Simulation summary

copper indium titanium telluride (Cu₃InTiTe₄) (P2₁/m) by r2SCAN+rVV10 -> mean electron effective mass 0.63 m_e
magnesium manganese scandium oxide (MgMnSc₂O₆) (R3̄) by r2SCAN+U -> mean electron effective mass 4.20 m_e